{"formula": "diamond (C)", "case": "tellurium at a substitutional site (Te_C), +2 charge state, 1 × 10²⁰ defects per cm³, excluding phonon scattering by free carriers", "xc": "r²SCAN + T-matrix and Boltzmann transport", "remark": "this method missed its lab check on dopants that give free carriers", "lattice thermal conductivity (LTC) at T = 200 K [W/m-K]": 606, "lattice thermal conductivity (LTC) at T = 400 K [W/m-K]": 435, "lattice thermal conductivity (LTC) at T = 600 K [W/m-K]": 399}
{"formula": "zincblende BAs", "case": "germanium-for-arsenic substitution (Ge_As), -1 charge state, 1 × 10²⁰ defects per cm³, excluding phonon scattering by free carriers", "xc": "PBEsol (partly with r²SCAN force constants) + T-matrix and Boltzmann transport", "remark": "the same calculation in r2SCAN missed its lab check on dopants that give free carriers; the change in the bonds probably reaches beyond the atoms calculated", "lattice thermal conductivity (LTC) at T = 200 K [W/m-K]": 1090, "lattice thermal conductivity (LTC) at T = 400 K [W/m-K]": 565, "lattice thermal conductivity (LTC) at T = 600 K [W/m-K]": 329}